Simulation summary

r²SCAN+rVV10 predicts that Al4InAs5 in No. 4 has a mean atomic volume of 23.6 Å³ per atom. r²SCAN+rVV10 predicts that KYSn4S10 in C2/m has a mean atomic volume of 25.8 Å³ per atom. r²SCAN+rVV10 predicts that ZnBe2Se3 in Cc has a mean atomic volume of 18.7 Å³ per atom. r²SCAN gives Ti2LiNaH2F12 in No. 15 a mean atomic volume of 12.5 Å³ per atom. r²SCAN+rVV10 gives GaHfSbO6 in P21/c a mean atomic volume of 11.0 Å³ per atom. r²SCAN gives Mn2NbTi in No. 225 a mean atomic volume of 13.7 Å³ per atom. r²SCAN gives CrMoTaC in No. 14 a mean atomic volume of 12.5 Å³ per atom. r²SCAN gives Ga5InN4 in No. 115 a mean atomic volume of 13.5 Å³ per atom.